With r2SCAN meta-GGA, we obtain for Y4PdPt2 (R-3m) an incompressibility of 91 GPa.

Calculations on GdNi3 (R-3m) with r2SCAN meta-GGA yield an incompressibility of 139 GPa.

Calculations on V4Mn3Fe (Pmmm) with r2SCAN meta-GGA yield an incompressibility of 98 GPa.

Calculations on La2MgAl3 (P63/mmc) with r2SCAN meta-GGA yield an incompressibility of 62 GPa.

Calculations on YRh2PdB (P4/mmm) with r2SCAN meta-GGA yield an incompressibility of 185 GPa.

Calculations on Pd2InO4 (I41/a) with r2SCAN meta-GGA yield an incompressibility of 165 GPa.

With r2SCAN meta-GGA, we obtain for CaMg8Ag4 (I4/mmm) an incompressibility of 53 GPa.

With r2SCAN meta-GGA, we obtain for YBi2ScO6 (R3) an incompressibility of 66 GPa.